Calculated properties

When [NbOCl2(OH)(H2O)2]⁰(aq) (distorted octahedral, singlet) is calculated with ωB97M-V/SMD//B3LYP-D4 with no outer waters, the Wiberg bond order of the Nb–Cl bond is 0.68, the Wiberg index of the niobium–oxo bond is 1.92, the niobium–hydroxo Wiberg bond order (WBO) is 1.00, the WBI_min(Nb–OH2) is 0.18 and the WBI_max(Nb–OH₂) is 0.29.